formula & symmetry & system & theory & result \\
\hline
BaPbZr2O6 & P4/mmm & under uniaxial strain of +3% in the [110] direction & GGA-PBE & CBM effective mass 0.47 m_0 \\
Co2Al5 & P63/mmc & -1.5% biaxial strain in the (0001) plane & EAM (force field) & total energy per atom referenced to zero strain 1.399 meV atom⁻¹; average in-plane normal stress (+ tensile, − compressive) -1.159 GPa \\
FeMo2 & P-3m1 & P-3m1 order with 42% unlike pairs & GGA-PBEsol & ρ 9.818 g cm⁻³; average nearest-neighbor distance ⟨d_NN⟩ 2.592 Å; a 4.275 Å; unit-cell parameter c 5.295 Å \\
CaF2-type CoSi2 & - & under biaxial strain of +0.75% in the (001) plane & PET-OMAD-S (machine-learned potential) & wavenumber of the lowest-lying optical phonon at the Brillouin zone centre (negative if imaginary) 320.4 cm^-1 \\
ZrTaNbN3 & Amm2 & +1.5% uniaxial strain along [100] & GGA-PBEsol & largest Zr–ligand distance in the first coordination shell 2.302 Å; mean transverse normal strain -0.318 % \\
tausonite (SrTiO3) & - & - & MACE-MPA-0 (machine-learned potential) & wavenumber of the lowest-lying optical phonon at the Brillouin zone centre (negative if imaginary) -123.3 cm^-1 \\
H2CdSiO4 & Pm & - & GGA-PBEsol & ΔE_f -1.7 eV atom⁻¹ \\
Rb4NiFe2O6 & C2/m & - & PBE+U & net spin moment 0.5 μB per atom \\